Simulation summary

Au3Zn3Rh4Y6 (#38) | GGA-PBEsol | formation enthalpy -0.69 eV per atom
Rh4AlGa3Ge2 (Cm) | r²SCAN | formation enthalpy -0.57 eV per atom